Computed values

PdGa$_{2}$Sn [P2$_{1}$/m, no. 11]
functional: r2SCAN meta-GGA
first-neighbor distance r(Pd–Ga): 2.61 angstrom
first-neighbor distance r(Pd–Sn): 2.73 angstrom

AuGeS [Pca2$_{1}$, no. 29]
functional: r2SCAN meta-GGA
first-neighbor distance r(Ge–S): 2.30 angstrom
first-neighbor distance r(Au–Ge): 2.54 angstrom

YbMgCd$_{2}$ [Fm$\bar{3}$m, no. 225]
functional: r2SCAN meta-GGA
first-neighbor distance r(Mg–Cd): 3.11 angstrom
first-neighbor distance r(Yb–Cd): 3.11 angstrom

PbCoF$_{4}$ [I4$_{1}$/a, no. 88]
functional: r2SCAN+U
first-neighbor distance r(Co–F): 1.95 angstrom
first-neighbor distance r(Pb–F): 2.52 angstrom

Y$_{4}$Ti$_{3}$SnO$_{14}$ [R$\bar{3}$m, no. 166]
functional: r2SCAN meta-GGA
first-neighbor distance r(Ti–O): 1.96 angstrom
first-neighbor distance r(Sn–O): 2.05 angstrom
first-neighbor distance r(Y–O): 2.18 angstrom

Sr$_{2}$OBr$_{2}$ [Ibam, no. 72]
functional: r2SCAN+rVV10
first-neighbor distance r(Sr–O): 2.35 angstrom
first-neighbor distance r(Sr–Br): 3.12 angstrom

K$_{3}$PuO$_{4}$(OH)$_{2}$·2H$_{2}$O [P2$_{1}$/c, no. 14]
functional: r2SCAN meta-GGA
first-neighbor distance r(O–H): 0.97 angstrom
first-neighbor distance r(Pu–O): 1.84 angstrom
first-neighbor distance r(K–O): 2.69 angstrom

ScMgCuAg [F$\bar{4}$3m, no. 216]
functional: r2SCAN meta-GGA
first-neighbor distance r(Mg–Cu): 2.83 angstrom
first-neighbor distance r(Sc–Ag): 2.83 angstrom
first-neighbor distance r(Sc–Cu): 2.83 angstrom

Ni5Cu2Zn [I4/mmm]
functional: r2SCAN meta-GGA
NN Ni–Ni separation: 2.48 angstrom
first-neighbor distance r(Ni–Zn): 2.48 angstrom
first-neighbor distance r(Ni–Cu): 2.49 angstrom

C$_{14}$H$_{10}$N$_{4}$O$_{6}$S [P$\bar{1}$, no. 2]
functional: r2SCAN+rVV10
first-neighbor distance r(C–H): 1.08 angstrom
first-neighbor distance r(O–N): 1.23 angstrom
first-neighbor distance r(C–N): 1.34 angstrom
NN C–C separation: 1.36 angstrom
first-neighbor distance r(C–S): 1.72 angstrom

Rb$_{2}$TcBr$_{4}$F$_{2}$ [C2/m, no. 12]
functional: r2SCAN+rVV10
first-neighbor distance r(Tc–F): 1.94 angstrom
first-neighbor distance r(Tc–Br): 2.52 angstrom
first-neighbor distance r(Rb–F): 2.83 angstrom

Y2PtGe6 [Amm2]
functional: r2SCAN meta-GGA
first-neighbor distance r(Pt–Ge): 2.41 angstrom
NN Ge–Ge separation: 2.47 angstrom
first-neighbor distance r(Y–Ge): 3.01 angstrom

Pd$_{2}$CuSn [Fm$\bar{3}$m, no. 225]
functional: r2SCAN meta-GGA
first-neighbor distance r(Pd–Cu): 2.71 angstrom
first-neighbor distance r(Pd–Sn): 2.71 angstrom

TlSe-type InGaSe2 [I4/mcm]
functional: r2SCAN+rVV10
first-neighbor distance r(Ga–Se): 2.41 angstrom
NN In–In separation: 3.02 angstrom

Sr$_{6}$IrN [C2/m, no. 12]
functional: r2SCAN+rVV10
first-neighbor distance r(Sr–N): 2.65 angstrom
first-neighbor distance r(Sr–Ir): 2.89 angstrom

NaSCN [Pnma, no. 62]
functional: r2SCAN meta-GGA
first-neighbor distance r(C–N): 1.18 angstrom
first-neighbor distance r(C–S): 1.63 angstrom
first-neighbor distance r(Na–N): 2.42 angstrom